DFT results

- bare Mo(110), band of the in-plane vibration of H bonded to three Mo (mixed with the up-and-down vibration of H bonded to three Mo; the lower in wavenumber of 2 such; one mode per cell) at the reacting site before the step Cl* + H* → HCl (earlier: HCl dissociates at a bond to H), 1.1 nm² cell: r2SCAN+rVV10 (remark: not checked against measurements) absolute IR intensity A per cell (E-field perpendicular to the surface) 0.4 km/mol
- reaction Ti(CH3CH(CH3)O)2(NH3)* → Ti(CH3CH(CH3)O)2(NH2)* + H* on N/Ti-terminated TiN(100): RPBE//rev-vdW-DF2 (remark: the barrier may be too low, as DFT didn't follow the whole path) E_TS − E_IS, with the adsorbed reactant as initial state 0.57 eV
- amorphous indium gallium zinc oxide with an atomic ratio of In:Ga:Zn = 1:1:2, O atom (bonded to 1 In and 2 Ga; 3.69 Å from the defect) at interstitial H (charge -1; as a hydroxyl; nearest metals Ga at 2.4 Å, In at 2.6 Å, Zn at 2.9 Å, Ga at 3.1 Å and Ga at 3.3 Å): HSE06 on r2SCAN geometries (remark: such values missed their lab check; a learned potential made the glass; metals trap two of the electrons, and in HSE06 such forms are almost never as stable as charge +1; includes a lasting rearrangement of the glass) ¹⁷O QCC (C_Q) 6.19 MHz
- wurtzite AlN (P6_3mc), vacant Al site, total magnetic moment 2 μB for q = -1 and 1 μB for q = -2: r²SCAN (remark: such values missed their lab check) PL FWHM (0 K, electron capture, initial charge -1) 0.42 eV, emission bandwidth at 0 K for hole capture by a center of charge -2 0.41 eV